When O on P's site next to interstitial H in zinc-blende InP [F-43m] (charge +1, spin 1/2, about C3v symmetry, nucleus: In with 1 H at 2.42 Å and 3 P at 2.54 Å, 2.42 Å from the atom with the most spin) is calculated with HSE06 (remark: this charge is never the stable one; the isotropic part lacks core polarization), the smallest-magnitude principal component of the indium-115 hyperfine interaction is 1086 MHz, the intermediate-magnitude principal value of the ¹¹⁵In hyperfine tensor is 1086 MHz and the ¹¹⁵In hyperfine A-tensor eigenvalue with the largest absolute value is 1475 MHz.